{"formula": "Al3RhHf2", "sg": "R-3m", "xc": "r2SCAN", "states at Fermi level with spin-orbit coupling [per eV per atom]": 0.63, "cohesive energy with spin-orbit coupling [eV/atom]": 5.42}
{"formula": "Al4AuPtY2", "sg": "Amm2", "xc": "r2SCAN", "states at Fermi level with spin-orbit coupling [per eV per atom]": 0.23}
{"formula": "GaIr4Ta3", "sg": "Pmmm", "xc": "r2SCAN", "states at Fermi level with spin-orbit coupling [per eV per atom]": 0.62}
{"formula": "IrRh5Sc2", "sg": "Pbam", "xc": "r2SCAN", "states at Fermi level with spin-orbit coupling [per eV per atom]": 0.91, "cohesive energy with spin-orbit coupling [eV/atom]": 5.74}